First-principles data

Fe₂PtNi₉ (P4/mmm); MACE-MPA-0 (machine-learned potential); shear modulus (VRH average): 97.27 GPa; Young's modulus (Voigt–Reuss–Hill average): 253.1 GPa; stiffness matrix element C11: 292.9 GPa; stiffness matrix element C12: 172.2 GPa; stiffness matrix element C13: 168.5 GPa; stiffness matrix element C33: 303.5 GPa
Ta₃NiO₈ (Cm); DFT (PBEsol); average DOS within approximately ±0.4 eV of the Fermi level: 0.281 states/eV per atom; spin polarisation of the electronic states near the Fermi level: -60.29 %; maximum spin magnetic moment on a single atom: 1.434 Bohr magnetons
Ru₃Pd₃Al₅Sn (Cmm2), under biaxial strain of +0.5% in the (001) plane; PBEsol+DMFT; largest long-lived d-shell local moment in the paramagnetic state: 0.035 Bohr magnetons; maximum equal-time d-shell moment: 1.372 Bohr magnetons; quasi-particle mass in units of the bare band mass: 1.052
RbBaCl₃ (P4/mbm); rSCAN (remark: doubtful); hole conductivity effective mass (directional harmonic mean): 2.699 m_e
KYO2 (P63/mmc), at 10 GPa; HSE06 hybrid DFT; calculated bandgap energy: 5.84 eV
LiMgBN₂ (I-4m2); DFT-LDA; Debye temperature derived from elastic moduli: 477.3 K
YInC3N6 (Cm); HSE06 hybrid DFT; calculated bandgap energy: 2.89 eV
TaMnPtRh (I-4m2); DFT (PBEsol); average volume per atom: 14.4 Å³/atom
Ga₂TeSe₄ (I4/m), ε_[001] = -1%, uniaxial; CAM-B3LYP; average volume per atom: 28.7 Å³/atom
BaSrRhH₅ (Imm2), ε_[100] = +2.4%, uniaxial; HSE06 hybrid DFT; total energy per atom referenced to zero strain: 1.105 meV per atom; longitudinal stress in uniaxial tension (+) or compression (−): 1.118 GPa
AgSnSb (P3m1), under biaxial strain of -0.5% in the (0001) plane; HSE06 hybrid DFT; calculated bandgap energy: 0.00 eV
Mo₂ZnO₄ (Fd-3m), ε_[110] = +0.75%, uniaxial; WC; average DOS within approximately ±0.4 eV of the Fermi level: 0.508 states/eV per atom